{"compound": "Cl1 O12 Re3 Sr2", "space_group": "P-1", "method": "DFT-r2SCAN", "calculated energy gap [eV]": 4.0}
{"compound": "NaInS2", "space_group": "I-42d", "method": "DFT-r2SCAN", "E_B of the lowest-lying exciton with ionic screening included [eV]": 0.0946, "ground-state exciton radius with lattice screening [Å]": 11.3, "phonon energy ħω below which 90% of the lattice screening arises [meV]": 45, "fraction of the lowest exciton's binding energy lost to lattice screening [%]": 43, "ratio E_b/ħω_ph for the direct exciton and the highest-frequency polar phonons": 2.12}
{"compound": "K2SnBi", "space_group": "P4/mmm", "method": "r²SCAN+rVV10", "optical transmission window width above the lowest-energy plasmon [eV]": 0.00, "photon-energy span of the hyperbolic band [eV]": 2.21, "C*": 1, "lightness in CIE L*a*b* colour space": 87, "a*": -1, "CIE b*": 0.00}
{"compound": "ordered LiHg0.5Cd0.5", "space_group": "Fm-3m", "method": "DFT-r2SCAN", "ρ_calc [g cm⁻³]": 7.68, "decomposition energy (negative if stable) [meV/atom]": 9, "cohesion energy [eV atom⁻¹]": 1.48, "density of states at the Fermi energy [per eV per atom]": 0.29}